CaPdCuGa2 in I-4m2, No. 119 by PET-MAD-S 1.6 (machine-learned potential) -> min. optical phonon freq. at Γ (imag. as negative) 53.70 1/cm
Ga4Se3S in Pmn21, neutral Ga vacancy (site 4 of 4), 32-atom cell by PBEsol+D3(BJ) (remark: doubtful) -> net spin magnetization integrated over the cell 0.000 μB, max. atomic spin moment ms 0.000 μB
Ga7PAs2Sb4 in Imm2, neutral Ga vacancy (site 6 of 7), 28-atom cell by vdW-DF-C09 -> calculated energy separation between the highest filled and lowest empty states 0.000 eV
NbTi5Si6 in Immm, No. 71 by HSE03 -> mean density of states in a window of roughly ±0.4 eV centred on EF 0.452 states/eV per atom
La2RhNiB2N2 in P-4m2, No. 115, neutral nickel monovacancy (VNi), supercell of 32 atoms by r2SCAN meta-GGA -> mean density of states in a window of roughly ±0.4 eV centred on EF 0.330 states/eV per atom
InGa2AlP4 in I-4, neutral Al vacancy, 40-atom cell, from the pure elements by HSE06 hybrid DFT (remark: doubtful: it includes the strain energy of another functional's geometry) -> energy of formation 5.7 eV
Pd3AsSe in C2/m, (001) surface, 19.2 Å film by HSE03 (remark: doubtful: it includes the strain energy of another functional's geometry) -> specific surface energy 0.5 J/m2
LiCa2Y3S6 in C2/m, No. 12 by r2SCAN meta-GGA -> mean density of states in a window of roughly ±0.4 eV centred on EF 0.296 states/eV per atom, Hill shear modulus 46.78 GPa, Young's modulus E in the Hill approximation 114.8 GPa, alloy formation enthalpy from the R-3m parent compounds CaYS2 and LiYS2 -5.788 meV atom⁻¹, isotropic Poisson ratio (VRH) 0.227, polycrystalline longitudinal sound velocity 6.133 km s⁻¹
BaAg2Zn2 in I4/mmm, No. 139 by r2SCAN meta-GGA -> E_f -0.2 eV atom⁻¹
VMo4 in R-3m, No. 166 by HSE06 hybrid DFT -> calculated band gap Eg 0.0 eV
TaRuCoAl in F-43m, No. 216, gallium dopant on an aluminum site (GaAl), 1/8 substitution by HSE06 hybrid DFT -> ΔE_sub 0.6 eV
V5Ru6Si in Cmmm, No. 65 by HISS -> mean density of states in a window of roughly ±0.4 eV centred on EF 0.618 states/eV per atom